Calculated properties

Compound & Space group & System & Theory & Calculated VBM–CBM gap [eV] \\
\hline
Ba$_{2}$PCl & R$\bar{3}$m, No. 166 & (11$\bar{2}$0)-oriented surface, d$_{slab}$ = 9.2 Å & HSE06@PBE & 1.83 \\